{"formula": "amorphous indium gallium oxide with an atomic In:Ga ratio of 1:2", "case": "Ga atom (neighbours O at 1.79, 1.84 and 1.91 Å; nearest metal Ga at 2.85 Å; 1.88 Å from the defect) with the most spin in its sphere at an O vacancy (charge +1; the missing O was bonded to 2 Ga; nearest metals Ga at 1.7 Å, Ga at 1.9 Å, Ga at 2.6 Å, In at 3.3 Å and In at 3.6 Å)", "xc": "LAK on r²SCAN geometries", "remark": "not checked against measurements; a learned potential made the glass; the isotropic part lacks core polarization; this form is never the stable one in HSE06", "isotropic ⁶⁹Ga hyperfine coupling [MHz]": 1153, "principal ⁶⁹Ga hyperfine value (smallest in size) [MHz]": 1086, "principal ⁶⁹Ga hyperfine value (middle in size) [MHz]": 1089, "principal ⁶⁹Ga hyperfine value (largest in size) [MHz]": 1285}
{"formula": "Si2N2O", "sg": "Cmc21", "case": "Al on Si's site next to a vacancy of N, charge -1, spin 1/2, about C1 symmetry, nucleus: Si with 1 O at 1.63 Å and 3 N at 1.70 to 1.72 Å, 5.81 Å from the atom with the most spin", "xc": "r²SCAN on HSE06 geometries", "net spin on the atom (in its Voronoi cell) [electrons]": 0.011}
{"formula": "bare W(110) surface", "case": "HfCl4 adsorbed on a full inhibitor layer of thiophene (bound by thiophene → C4H4S*; 2.7 per nm²), less one molecule per cell,, simulation cell cross-section 1.48 nm²", "xc": "r²SCAN+rVV10", "shortest distance from the molecule's Hf to the surface's W [Å]": 2.97, "height of the precursor's Hf above the undisturbed layer's top heavy atom [Å]": 0.3, "net Bader charge of the adsorbed molecule [e]": -0.63}
{"formula": "slab of Si(100)-(2×1) with each dimer atom capped by one H and 0.8 caps per nm² subsequently exchanged for F", "case": "recoil ejection of F from the surface, F knocked outward at 0° to the surface normal, no atom higher, 1 F-Si bond to the substrate, 1.18 nm² supercell at 0 K", "xc": "r²SCAN molecular dynamics", "remark": "not checked against measurements", "outward kinetic energy left to the F once it has escaped (estimated after a recoil of 6.766 eV) [eV]": 0.17, "outward kinetic energy left to the F once it has escaped (estimated after a recoil of 8.447 eV) [eV]": 2.12}